| Formula | Space group | Case | Theory | Remark | Result | lab value |
|---|---|---|---|---|---|---|
| Co3PtGeSi3 | No. 146 | - | PBE | doubtful: the average over energy may be far from the value at the Fermi level itself, and can even change the other way | mean density of states in a window of roughly ±0.4 eV centred on EF 0.398 states/eV per atom | - |
| Sr2TiTaO6 | No. 123 | substitutional hafnium impurity at the titanium site, 1/4 substitution | revPBE | - | mean density of states in a window of roughly ±0.4 eV centred on EF 0.203 states/eV per atom | - |
| MoAl5 | P-1 | - | PBEsol | - | mean density of states in a window of roughly ±0.4 eV centred on EF 0.245 states/eV per atom | - |
| Ti2CN | R-3m | W substituting for Ti (next to 6 N), 6.25% W | TPSS | - | mean density of states in a window of roughly ±0.4 eV centred on EF 0.333 states/eV per atom | - |
| Sn2GeSi | No. 156 | - | PBE | - | mean density of states in a window of roughly ±0.4 eV centred on EF 0.146 states/eV per atom | - |
| Au3CuIn2 | No. 99 | - | r2SCAN | - | mean density of states in a window of roughly ±0.4 eV centred on EF 0.288 states/eV per atom | - |
| Nb2CAs MAX phase | - | substitutional germanium impurity at the arsenic site, 1/8 substitution | PBEsol | - | mean density of states in a window of roughly ±0.4 eV centred on EF 0.351 states/eV per atom | - |
| TaSiC2 | P63mc | - | PBE | - | mean density of states in a window of roughly ±0.4 eV centred on EF 0.357 states/eV per atom | - |
| Ge5Sn | No. 156 | neutral germanium-site vacancy (site 4 of 5), 24 atoms/cell | PBE | - | mean density of states in a window of roughly ±0.4 eV centred on EF 0.210 states/eV per atom | - |
| PtSSe | No. 156 | substitutional phosphorus impurity at the selenium site (site 3 of 4), 1/12 substitution | r2SCAN+rVV10 | doubtful: the average over energy may be far from the value at the Fermi level itself, and can even change the other way | mean density of states in a window of roughly ±0.4 eV centred on EF 0.166 states/eV per atom | - |
| NbAsP | No. 12 | neutral antisite arsenic on the niobium sublattice, 36 atoms/cell | PBEsol | - | mean density of states in a window of roughly ±0.4 eV centred on EF 0.254 states/eV per atom | - |
| NbMoSSe3 | No. 156 | neutral antisite molybdenum on the selenium sublattice (site 3 of 3), 24 atoms/cell | TPSS | - | mean density of states in a window of roughly ±0.4 eV centred on EF 0.282 states/eV per atom | - |
| Si2CGe | No. 8 | substitutional arsenic impurity at the germanium site (site 1 of 2), 25% As doping | PBEsol | - | mean density of states in a window of roughly ±0.4 eV centred on EF 0.151 states/eV per atom | - |
| RuIr2NiAl4 | No. 166 | substitutional iron impurity at the aluminum site (next to 4 Ir, 1 Ni and 3 Ru), 3.57% Fe doping | PBEsol | doubtful | mean density of states in a window of roughly ±0.4 eV centred on EF 0.401 states/eV per atom; spin polarization near the Fermi level -6.07 % | - |
| TiNb5C3N3 | No. 8 | substitutional oxygen impurity at the carbon site (site 2 of 3), 11.1% O doping | PBEsol | - | mean density of states in a window of roughly ±0.4 eV centred on EF 0.425 states/eV per atom | - |
| K3Ba | No. 225 | - | LDA (VWN) | - | mean density of states in a window of roughly ±0.4 eV centred on EF 1.184 states/eV per atom | - |
| IrCo2Ni3Al6 | No. 139 | neutral antisite aluminum on the nickel sublattice (14-fold site), 24 atoms/cell | PBE | - | mean density of states in a window of roughly ±0.4 eV centred on EF 0.501 states/eV per atom; spin polarization near the Fermi level -8.62 % | - |
| Ta2AsP | Imm2 | neutral As-on-Ta antisite (next to 2 As and 4 P), 36-atom cell | PBE | - | mean density of states in a window of roughly ±0.4 eV centred on EF 0.293 states/eV per atom | - |
| MnB2 | P6/mmm | - | PBE | - | mean density of states in a window of roughly ±0.4 eV centred on EF 0.210 states/eV per atom; largest atomic spin magnetic moment 2.494 μB | ordered moment = 2.6 μB (for Mn, 77 K) |
| 1T-TiSe2 | - | substitutional bismuth impurity at the selenium site, 1/18 substitution | PBE+D3(BJ) | - | mean density of states in a window of roughly ±0.4 eV centred on EF 0.429 states/eV per atom | - |
| GaAl3 | No. 65 | substitutional germanium impurity at the aluminum site (next to 8 Al and 4 Ga), 1/24 substitution | optB88-vdW | - | mean density of states in a window of roughly ±0.4 eV centred on EF 0.392 states/eV per atom | - |
| MgAgSb | No. 119 | neutral magnesium-site vacancy, +1.2% biaxial strain in the (001) plane, 24-atom supercell | PBEsol | - | mean density of states in a window of roughly ±0.4 eV centred on EF 0.222 states/eV per atom | - |
| MnNiP | P-62m | S substituting for P (next to 6 Mn and 3 Ni), 1 in 9 | r2SCAN+rVV10 | - | mean density of states in a window of roughly ±0.4 eV centred on EF 0.562 states/eV per atom; spin polarization near the Fermi level -18.94 %; total magnetic moment per cell 26.7 μB; largest atomic spin magnetic moment 2.950 μB | - |
| Co5Cu | No. 189 | substitutional nickel impurity at the copper site, 16.7% Ni doping | PBEsol | - | mean density of states in a window of roughly ±0.4 eV centred on EF 0.887 states/eV per atom; spin polarization near the Fermi level -58.65 %; total magnetic moment per cell 48.45 μB; largest atomic spin magnetic moment 1.601 μB | - |
| In2Bi | No. 187 | neutral antisite bismuth on the indium sublattice (14-fold site), 27 atoms/cell | r2SCAN | - | mean density of states in a window of roughly ±0.4 eV centred on EF 0.437 states/eV per atom | - |
| ullmannite-type PdSbS | - | - | r2SCAN | - | mean density of states in a window of roughly ±0.4 eV centred on EF 0.361 states/eV per atom | - |
| TaWCo4 | P-6m2 | - | LDA | - | mean density of states in a window of roughly ±0.4 eV centred on EF 1.458 states/eV per atom | - |
| Ge5C3 | No. 25 | substitutional phosphorus impurity at the carbon site (site 2 of 2), 16.7% P doping | GFN1-xTB (tight binding) | - | mean density of states in a window of roughly ±0.4 eV centred on EF 0.171 states/eV per atom | - |
| Hf2Ta2NbC5 | No. 12 | substitutional sulfur impurity at the carbon site (next to 1 Hf, 2 Nb and 3 Ta), 1/15 substitution | PBEsol | - | mean density of states in a window of roughly ±0.4 eV centred on EF 0.279 states/eV per atom | - |
| TiAl2 | No. 65 | substitutional tantalum impurity at the titanium site, 1/12 substitution | PBE | - | mean density of states in a window of roughly ±0.4 eV centred on EF 0.478 states/eV per atom | - |
| Hf2Si2PI | No. 99 | neutral iodine-site vacancy, 24 atoms/cell | r2SCAN | - | mean density of states in a window of roughly ±0.4 eV centred on EF 0.332 states/eV per atom | - |
| TaSi2C2Sn | No. 44 | substitutional nitrogen impurity at the carbon site (next to 4 Si), 10% N doping | revPBE | - | mean density of states in a window of roughly ±0.4 eV centred on EF 0.292 states/eV per atom | - |